Within RPBE//rev-vdW-DF2, the elementary step (CH3)2NNH2* → N(CH3)2* + NH2* over Ru(0001) in the presence of 9.8 preadsorbed CO species per nm² (slab cell with a surface area of 1.02 nm²) (remark: the layer rearranges into a higher form than its reference, and a lower one may exist; the reactant is unbound in this method, so this means little) is found to have an activation barrier from the adsorbed reactant of 1.16 eV. Within r2SCAN+rVV10//rev-vdW-DF2, the surface reaction SiFI_ads → SiF_ads + I_ads on CoSi2(110), Co/Si termination (remark: the same calculation in rev-vdW-DF2 missed its lab check) is found to have an activation barrier from the adsorbed reactant of 0.27 eV. the decomposition of surface-bound Al(CH3)Cl to surface-bound AlCl and CH3 on aluminum-terminated NiAl(100) was studied in r2SCAN+rVV10//rev-vdW-DF2 (remark: the same calculation in rev-vdW-DF2 missed its lab check), where its activation barrier from the adsorbed reactant equals 0.46 eV. Within rev-vdW-DF2, Rh–PF3 bond cleavage in adsorbed Rh(PF3), giving Rh* + PF3*, on Rh(100) (remark: this method missed its lab check; a ligand is bound by another atom than usual; the saddle is mainly another motion than the bond's breaking) is found to have an activation barrier from the adsorbed reactant of 0.02 eV. the reaction SiFI2* → SiFI* + I* on Si-terminated Mo5Si3(110) was studied in RPBE//rev-vdW-DF2 (remark: further bonds break past the saddle), where its activation barrier from the adsorbed reactant equals 0.03 eV. the reaction Mo(cyclo[CCHCHCHCH])* → Mo* + cyclo[CCHCHCHCH]* on Si-terminated hexagonal MoSi2(10-11) was studied in optB88-vdW//rev-vdW-DF2 (remark: the same calculation in rev-vdW-DF2 missed its lab check; DFT didn't follow the whole path), where its activation barrier from the adsorbed reactant equals 2.04 eV. the surface reaction CH3C_ads → CH2C_ads + H_ads on single-crystal Ir(100) was studied in r2SCAN+rVV10//rev-vdW-DF2 (remark: the same calculation in rev-vdW-DF2 missed its lab check), where its activation barrier from the adsorbed reactant equals 0.78 eV. Within optB88-vdW//rev-vdW-DF2, the reaction Mo(NH3)(CO)6* → Mo(CO)6* + NH3* on Mo/N-terminated β-Mo2N(001) (remark: the same calculation in rev-vdW-DF2 missed its lab check; only an estimate, as no saddle converged) is found to have an activation barrier from the adsorbed reactant of 0.60 eV. CH3NC(CH3)NCH2* dissociation to CH3NC(CH3)N* and CH2* on the mixed Ni/Si termination of NiSi(010) (b < a < c setting) was studied in rev-vdW-DF2 (remark: this method missed its lab check), where its activation barrier from the adsorbed reactant equals 1.40 eV and its energy of the transition state relative to the gas-phase reactant equals -2.45 eV. the reaction AlH3(N(CH3)3)* → AlH2(N(CH3)3)* + H* on Al-terminated RuAl(100) precovered with 2.5 (EtCp) per nm² (slab cell with a surface area of 1.61 nm²) was studied in rev-vdW-DF2 (remark: this method missed its lab check on clean surfaces' barriers; the layer rearranges into a higher form than its reference, and a lower one may exist; the search may have missed a lower arrangement of the layer), where its activation barrier from the adsorbed reactant equals 1.30 eV. the reaction CN* → C* + N* on Al/Co-terminated CoAl(110) precovered with 4.4 N per nm² (slab cell with a surface area of 0.91 nm²) was studied in rev-vdW-DF2 (remark: this method missed its lab check on clean surfaces' barriers; the surface itself rearranges), where its activation barrier from the adsorbed reactant equals 2.16 eV and its energy of the transition state less that on the clean surface, both relative to the gas equals 0.45 eV. Within optB88-vdW//rev-vdW-DF2, the reaction CH3O* → CH3* + O* on Hf/N-terminated HfN(100) (remark: the same calculation in rev-vdW-DF2 missed its lab check) is found to have an activation barrier from the adsorbed reactant of 1.93 eV. the surface reaction CH3C(CH)N* → CH2C(CH)N* + H* over θ-CuAl2(101) (Al/Cu termination) was studied in r2SCAN+rVV10//rev-vdW-DF2 (remark: the same calculation in rev-vdW-DF2 missed its lab check; the surface itself rearranges), where its activation barrier from the adsorbed reactant equals 1.33 eV. Within RPBE//rev-vdW-DF2, I transfer to the surface (SiH2I2* → SiH2I* + I*) on the Si-terminated NiSi2(111) slab with a preadsorbed Cl layer of 7.8 atoms nm⁻² (slab cell with a surface area of 1.15 nm²) (remark: the barrier may be too high, as the path starts above the reactants' lowest state; the surface itself rearranges; the layer rearranges into a higher form than its reference, and a lower one may exist; the reactant is unbound in this method, so this means little) is found to have an activation barrier from the adsorbed reactant of 4.21 eV. Within r2SCAN+rVV10//rev-vdW-DF2, the reaction cyclo[CH(Si)CHCHCHCH]* → (Cp)* + Si* on Si/Ti-terminated Ti5Si3(0001) (remark: the same calculation in rev-vdW-DF2 missed its lab check; run without spin, with rev-vdW-DF2's change with spin added; the program warned about an electronic state) is found to have an activation barrier from the adsorbed reactant of 0.08 eV. Within RPBE//rev-vdW-DF2, chlorine transfer to the surface (Ti(CH3)Cl3* → Ti(CH3)Cl2* + Cl*) on Si-terminated C54-TiSi2(111) with an initial I adatom density of 5.9 nm⁻² (slab cell with a surface area of 1.36 nm²) (remark: an adsorbed state may be short-lived; the layer has a lower arrangement that the search missed; the reactant is unbound in this method, so this means little) is found to have an activation barrier from the adsorbed reactant of 0.64 eV. H abstraction from adsorbed Mo((CH3)3CN)2(N(CH3)2)2, giving Mo(CH3C(CH2)(CH3)N)((CH3)3CN)(N(CH3)2)2* and H*, on Mo(110) at a CO precoverage of 4.6 nm⁻² (slab cell with a surface area of 1.75 nm²) was studied in optB88-vdW//rev-vdW-DF2 (remark: the same calculation in rev-vdW-DF2 missed its lab check on clean surfaces' barriers), where its activation barrier from the adsorbed reactant equals 0.82 eV and its energy of the transition state less that on the clean surface, both relative to the gas equals -0.36 eV. Within RPBE//rev-vdW-DF2, the reaction cyclo[C(CH2CH3)CH2CH2CH2CH2]* → cyclo[C(CH2CH3)CH2CH2CH2CH]* + H* on Al-terminated Ni2Al3(10-11) is found to have an activation barrier from the adsorbed reactant of 1.05 eV. Within optB88-vdW//rev-vdW-DF2, the reaction SiCH3* → CH3* + Si* on Si-terminated TaSi2(10-12) precovered with 11.8 Si per nm² (1.53 nm² cell) (remark: the same calculation in rev-vdW-DF2 missed its lab check on clean surfaces' barriers; the surface itself rearranges; the barrier may be too high, as the path starts above the reactants' lowest state) is found to have an activation barrier from the adsorbed reactant of 1.78 eV and a reverse activation barrier from the separately adsorbed products of 2.30 eV. the reaction cyclo[CH(SiI)CHCHCHCH]* → cyclo[CH(Si)CHCHCHCH]* + I* on Si-terminated HfSi(210) (axes b < c < a) was studied in r2SCAN+rVV10//rev-vdW-DF2 (remark: the same calculation in rev-vdW-DF2 missed its lab check), where its activation barrier from the adsorbed reactant equals 0.28 eV. the H2O* → OH* + H* step on PtSi(011) with Si termination, axes b < a < c, and 7.6 O per nm² preadsorbed (slab cell with a surface area of 1.58 nm²) was studied in r2SCAN+rVV10//rev-vdW-DF2 (remark: the same calculation in rev-vdW-DF2 missed its lab check on clean surfaces' barriers; the surface itself rearranges; the layer rearranges into a lower form than its reference; the layer has a lower arrangement that the search missed; counts from the reactant's rearranged layer; may include a further rebuilding of the surface), where its activation barrier from the adsorbed reactant equals 0.66 eV. Within optB88-vdW//rev-vdW-DF2, the surface reaction Si2Cl6* → SiCl2SiCl3* + Cl* on CoSi (100), Co/Si-terminated, carrying 1.9 EtCp per nm² beforehand (slab cell with a surface area of 1.56 nm²) (remark: the same calculation in rev-vdW-DF2 missed its lab check on clean surfaces' barriers) is found to have an activation barrier from the adsorbed reactant of 0.05 eV and an energy of the transition state relative to the gas-phase reactant of -1.63 eV. the reaction MoF6* → MoF5* + F* on Si-terminated Mo3Si(110) precovered with 14.8 H per nm² (1.35 nm² cell) was studied in RPBE//rev-vdW-DF2, where its activation barrier from the adsorbed reactant equals 0.20 eV.